Simulation summary

- Hf2Sn2SeS7 in P1, +1.5% biaxial strain in the (001) plane: DFT-PBEsol maximum first-shell bond length around sulfur 2.870 Å, strain along the (001) plane normal -1.228 %
- TiSn$_3$S$_6$Se$_2$ in Cm, (001) plane strained biaxially by +1.2%: DFT-PBEsol maximum first-shell bond length around sulfur 2.655 Å, strain along the (001) plane normal -0.605 %